formula  system  functional  remark  log10(sr) at 300 °C, with sr the reactive sticking coefficient without blocking by the layer
the reaction N2H4* → 2 NH2* on Rh(211) precovered with 9.4 NH per nm²  1.07 nm² cell  harmonic transition-state theory on RPBE//rev-vdW-DF2  the barrier may be too high, as the path starts above the reactants' lowest state; the layer rearranges into a higher form than its reference, and a lower one may exist; any barrier to entering the layer is left out  -13.3
Mo(CH2CHCHCH2)3* dissociation to Mo(CH2CHCHCH2)2(CH2CHCHCH)* + H* on NH/Mo(110) with 9.1 NH species/nm²  A = 1.75 nm²  harmonic transition-state theory on r²SCAN+rVV10//rev-vdW-DF2  the same calculation in rev-vdW-DF2 missed its lab check on clean surfaces' barriers; the layer has a lower arrangement that the search missed; the barrier may be too low, as DFT didn't follow the whole path; any barrier to entering the layer is left out; may be too fast, as any rise to the separated fragments isn't counted  0.0
bond-breaking step CH3CH(CH3)OH* → CH3CH(CH3)O* + H* on chlorine-precovered ruthenium (0001), 5.9 Cl nm⁻²  A = 1.02 nm²  harmonic transition-state theory on RPBE//rev-vdW-DF2  any barrier to entering the layer is left out; may be too fast, as any rise to the separated fragments isn't counted  -13.4
NbCl5* → NbCl4* + Cl* step on Si-terminated NbSi2(10-12) at a CH3 precoverage of 6.5 nm⁻²  A = 1.53 nm²  harmonic transition-state theory on r²SCAN+rVV10//rev-vdW-DF2  the same calculation in rev-vdW-DF2 missed its lab check on clean surfaces' barriers; the surface itself rearranges; the layer rearranges into a higher form than its reference, and a lower one may exist; may include a further rebuilding of the surface; getting through the layer probably has a higher barrier; may be too fast, as any rise to the separated fragments isn't counted  -7.6